Calculations on the band of the antisymmetric Zn-O stretch of O bonded to Al and two Zn (one mode per cell) at the reacting site after the step AlMe2* → AlMe* + Me* (earlier: AlMe3 monomer dissociates at its bond to Me) on bare amorphous InGaZnO4 (1.2 nm² cell) with GGA-PBEsol (remark: not checked against measurements; one small patch, and a learned potential made the glass; the product may have lower forms) yield an infrared intensity (per cell, field normal to the surface) of 1.7 km/mol.
With r²SCAN, we obtain for a substitutional F impurity at the O site neighboring a substitutional Ba impurity at the Hf site (FO–BaHf) in monoclinic HfO<sub>2</sub> [P2<sub>1</sub>/c, No. 14] (O sublattice position coordinated by 3 Hf atoms, mean separation 2.08 Å, total spin magnetization 1 μB (charge state -2), 0 μB (charge state -3)) (remark: it has rearranged away from the named sites; one charge is never the lowest (negative U); one charge would lose its carrier to a band) a mass-weighted displacement ΔQ between the charge states (-2/-3) of 2.23 amu^½ Å and a largest displacement of an atom between the charge states (-2/-3) of 0.11 Å.
With RPBE//r2SCAN+rVV10, we obtain for the etch step *GaF + *N + HF(g) + HF(g) → *GaF-F + *N-H + HF(g) (HF splitting its H-F bond over GaF and N, with a second HF as the proton's relay) on GaN(10-10) with each surface Ga terminated by one F and each surface N by one H (in-plane cell area of 0.99 nm²) (remark: not checked against measurements; a higher saddle may lie on the way; a lower path may exist; the molecule first splits at other atoms; the saddle covers only a later part of the step) an activation barrier (from the adsorbed state) of 2.21 eV and a transition-state energy (relative to the separated reactants) of 1.92 eV.
With r²SCAN, we obtain for a substitutional Ba impurity at the Zn site (BaZn) in ZnSe a Bader charge of the Ba atom (defect charge 0) of 1.37 e.